Computed values

Q: What does GGA-PBEsol give for ZrSeS [P-4m2]?
A: The heat of formation is -1.5 eV atom⁻¹.

Task: estimate the DFT-LDA result for B2 InTe.
Answer: density of electronic states g(E) within roughly 0.2 eV on either side of the Fermi level 0.687 states/eV per atom and average band velocity magnitude at EF 7.204 10⁵ m/s